am-HfO2 with a surface OH concentration of 6.7 per nm², intact adsorbed BuSH, surface concentration Γ = 0.84 nm⁻² by r2SCAN on r2SCAN+rVV10 geometries (remark: one small patch, and a learned potential made the glass) -> shift of the vacuum level by the adsorbate (relative to the adsorbate-free surface) -0.08 eV